Calculated properties

Compound, Space group, Case, Theory, Remark, Result
a single Nb adatom on bare TaC(100), -, -, r2SCAN+rVV10, -, "adatom–C bond length (shortest) at the lowest-barrier diffusion transition state 1.98 angstrom; transition-state height above the clean surface's topmost atom, for the lowest-barrier hop 1.81 angstrom; net Bader charge at the saddle point of the lowest-energy hopping path 0.51 e; absolute Hirshfeld spin moment of the adatom at the saddle point of the easiest hop 0.00 Bohr magnetons"
zircon (O4SiZr), -, "Zr vacancy, charge -1, spin 1/2, about C1 symmetry, nucleus: Si with 4 O at 1.61 to 1.70 Å, 1.7 Å from the atom with the most spin", PBEsol on HSE06 geometries, this charge is never the stable one; the state is in doubt, net spin within the atom's Voronoi cell -0.005 electrons
h-BN, -, "Mg substituting for B adjacent to C substituting for N, at the measured lattice, charge 0", r2SCAN, "such values missed their lab check, which had only other elements", "B 1s initial-state CLS (binding-energy scale, perfect-crystal reference) of one atom at a distance of 3.3 Å from the defect centre 0.69 eV; average change in boron 1s binding energy from its perfect-crystal value for 2 atoms 3.6 Å from the defect center (initial-state approximation) 0.69 eV"
"HO2⁻ cleavage of the Si–N bond in Si(NHSiH3)2(NH2)–NH2 (Si3N4 cluster model) in aqueous solution, without O–O bond scission", -, "3 further explicit waters, etchant at 1 mol/L, associative path", PBE0-D3(BJ)/SMD//B3LYP-D4, this method missed its lab check; the change with temperature is unreliable; ωB97M-V's Si-N barriers are far below those from measured etch rates, log10 of the Eyring rate constant per bond (s⁻¹) at 80 °C and 1 M etchant 5.6
MgO, Fm-3m, "interstitial He, in the lowest form on its migration path", PBEsol, not checked against measurements, V_rel (q = 0) 6.7 Å³
a single Y adatom on bare GaN(10-10), -, -, HSE06+D3(BJ)//r2SCAN+rVV10, "the same calculation in r2SCAN+rVV10 missed its lab check on metal adatoms; the adatom is metastable, as it's lower once it enters or rearranges the surface", energy of adsorption from the free atom (negative for stable adsorption) -4.910 eV
non-crystalline In–Ga–Zn oxide with [In]:[Ga]:[Zn] = 3:2:1, -, "O atom (bonded to 2 In and 1 Ga; 3.96 Å from the defect) at interstitial H (charge -1; as a hydroxyl; nearest metals Ga at 2.4 Å, In at 2.7 Å, Ga at 2.8 Å, Ga at 3.0 Å and Ga at 3.0 Å)", r2SCAN, "such values missed their lab check; a learned potential made the glass; metals trap two of the electrons, and in HSE06 such forms are almost never as stable as charge +1", ¹⁷O quadrupolar coupling constant C_Q 5.17 MHz; asymmetry parameter of the nuclear quadrupole interaction 0.68
bare AlN(10-10), -, "ordered monolayer of C6H6O (R-OH → RO* + H*, R = phenyl, H* on a surface anion), 2.59 molecules per nm², 2 per cell", BEEF-vdW on rev-vdW-DF2 geometries, not checked against measurements, SAM formation energy per molecule vs the unfunctionalized surface and gas-phase precursor (negative if exothermic) -3.52 eV
Ir, Fm-3m, "adsorbed atomic N on the (111) surface, unreconstructed, with the B step (close-packed, with a triangular microfacet), on the vicinal (332) surface with terraces 12.5 Å wide, one N per 8.1 Å of step, with N in the terrace's middle, in an fcc hollow, bonded to 3 Ir of the terrace", PBEsol, not checked against measurements; on a coarse k-mesh; may be a saddle, energy relative to the most stable mid-terrace site 0.16 eV
a-Al2O3 on a-InGaZn4O7, -, O atom (bonded to 2 Zn at 1.89 to 1.93 Å and 1 In at 2.01 Å; 6.0 Å from the defect's centre; 6.3 Å into the amorphous InGaZn4O7 from the interface) at N on O's site with added H (charge +5; spin moment 1 μB; 6.7 Å into the amorphous InGaZn4O7 from the interface) in a stack, r2SCAN ΔSCF on HSE06 geometries, atoms' shifts narrowly missed their lab check; one small model of the interface; the mean of any spin-split line; includes a wider rearrangement of the stack; an unsure alignment; atoms move off their sites, O 1s core-level shift (CLS) referenced to the same atom in the defect-free cell 0.46 eV
amorphous In-Zn-O with In:Zn = 1:2, -, "H atom (of a hydroxyl; nearest O at 0.968 and 1.97 Å; its O has Zn at 2.07 Å (which has 5 O), Zn at 2.13 Å (4 O), In at 2.36 Å (6 O)) at interstitial H (charge +1; as a hydroxyl; nearest metals Zn at 2.5 Å, Zn at 2.5 Å, Zn at 2.7 Å, Zn at 2.7 Å and In at 2.8 Å)", HSE06 on r2SCAN geometries, "such values missed their lab check, which had only other elements; a learned potential made the glass", electric quadrupole coupling constant C_Q of the ²H nucleus 0.290 MHz; asymmetry parameter of the nuclear quadrupole interaction 0.05
Ge(111) with one H bonded to every outermost Ge atom, -, "etch step (*Ge)3Ge(CH3) + HF(g) → (*Ge)2GeF(CH3) + *GeH (HF breaking the Ge-Ge back bond), 1.25 nm² cell", r2SCAN+rVV10, not checked against measurements, E_ads of the reactant prior to reaction (more negative = stronger binding) -0.18 eV; E(product) − E(separated reactants) 0.51 eV
"atomic H on RhSi(011) (MnP prototype, axes b < a < c, Si-terminated) precovered with 8.2 I per square nanometre", -, 1.58 nm² cell, rev-vdW-DF2, this method missed its lab check on clean surfaces, formation energy with H2(g) as the reference state -0.22 eV; adsorption energy relative to that on the clean surface (positive = destabilized) 0.07 eV
surface reaction Al(C2H5)2(ads) + RuF5(ads) → Al(C2H5)2F(ads) + RuF4(ads) on Al/Ru-terminated RuAl(110), -, -, harmonic transition-state theory on rev-vdW-DF2, this method missed its lab check on barriers; no saddle was found on the path; further bonds break past the saddle, "log10(k_rev/s⁻¹) at 300 °C, per site at unit coverages -0.2"
gas-phase reaction between Zr(N(CH3)2)4 and BH3 that forms ZrH(N(CH3)2)3 and BH2N(CH3)2, -, -, PBE0-D3(BJ)//ωB97X-D3(BJ), not checked against measurements, ΔrH(298 K) -76.0 kJ mol⁻¹
hydroxylated anatase TiO2(001) at a terminal OH coverage of 4.7 nm⁻², -, "C atom (in C4H8O; bonded to 3 H and C) of reacted butanal (turned into C4H9O2 (with OH from the slab, on Ti)), coverage 0.78 per nm²", HSE06 ΔSCF on r2SCAN+rVV10 geometries, the real surface's full reconstruction is left out; other products may be lower, "C 1s core ionization energy (relative to the vacuum level of the surface with no adsorbate, calibrated using one experimental peak) 290.01 eV"
"aqueous cleavage of the Sn-O bond of Sn(OH)3-OIn(OH)2(H2O) (a cluster model of an oxide of In, Ga, Zn or Sn, such as IGZO or ITO) by water", -, "3 further explicit waters, in pure water, hydrolysis", LC-ωPBE-D3(BJ)/SMD//B3LYP-D4, "this method missed its lab check; the metal has fewer neighbors than in many solids, so may react far more easily than its film; the metal may hold too few waters; ωB97M-V's barriers on metals are below measured ones; forms with a further bridge, which can be much lower, were left out", largest free energy barrier at 25 °C measured from the reactants or any preceding minimum 46.5 kJ mol⁻¹; log10(k_Eyring/s⁻¹) per bond at 25 °C in pure water 4.6
luzonite Ga0.75Al0.25As, -, "W substituting for Ga, an ordered alloy", HSE06, a charge may not be stable, lowest thermodynamically stable charge state -1 e
an O vacancy with added NH near the interface of SiO2 on the polar faces of 4H-SiC, -, "0.7 Å into the amorphous SiO2 from interface 2, the C face, (000-1), of 4H-SiC against SiO2", HSE06, one site in one model; this method missed its lab check, (+1/0) charge transition level above the VBM of 4H-SiC 0.36 eV
HfO2, "Pca21, orthorhombic", "Si substituting for Hf adjacent to Al substituting for Hf, charge 0, spin 1/2, about C1 symmetry, nucleus: Si with 4 O at 1.64 to 1.67 Å, part of the defect, 2.82 Å from the atom with the most spin", DD-PBE0 on HSE06 geometries, "a lower, rearranged state exists; the electron may be partly the host's own", net spin within the atom's Voronoi cell -0.004 electrons
tetragonal SrTiO3, I4/mcm, "vacancy of O next to interstitial H, charge +1, Cs but nearly C2v symmetry, local vibrational mode: the highest of 3", RPBE at r2SCAN's lattice, "the perfect host has unstable modes in r2SCAN; the H fills the vacancy; rough, as the stretch pulls hard on its neighbours", harmonic wavenumber for a supercell of 70 lattice sites with single-k-point sampling 1284 1/cm
amorphous Ga-Zn-O with Ga:Zn = 1:2, -, "Ga atom (bonded to 4 O; 3.26 Å from the defect) at interstitial H (charge -1; as H on metal; nearest metals Zn at 1.6 Å, Zn at 1.7 Å, Zn at 2.9 Å, Zn at 3.1 Å and Ga at 3.2 Å)", r2SCAN, such values missed their lab check; a learned potential made the glass; usually not the lowest form at this charge, ⁷¹Ga NMR quadrupolar coupling parameter C_Q -17.8 MHz; asymmetry parameter of the nuclear quadrupole interaction 0.72
cuprite (Cu2O), -, "H at an interstitial site adjacent to Na substituting for Cu, charge +1, atom: Cu with 2 O at 1.98 to 1.99 Å and 2 Cu at 2.37 to 2.58 Å, 2.6 Å from the defect", HSE06 ΔSCF on r2SCAN geometries, "such values missed their lab check, which had only other elements", Cu 2p core-level binding energy shift from the defect-free crystal 0.33 eV
Si22C22O33H66 supercell representing low-k OSG (SiCOH) with one terminal methyl per Si, -, "reaction Si-CH3 + HBr → Si-Br + CH4 of one molecule with one Si-CH3 bond, at one 1.84 Å bond picked as typical, with the attacked Si bonded to O at 1.63, O at 1.63, O at 1.63 and C at 1.84 Å, and the leaving C to 3 H and 1 Si at angles of 111°, 111° and 111° to the bond", PBE0-D3(BJ) on r2SCAN+rVV10 geometries, the same calculation in r2SCAN+rVV10 missed its lab check on reaction energies; the glass is a bond-switching model, "energy change on reaction (starting from the free gas and the empty glass, by-product lost to the gas phase, negative if energetically favoured) -1.03 eV"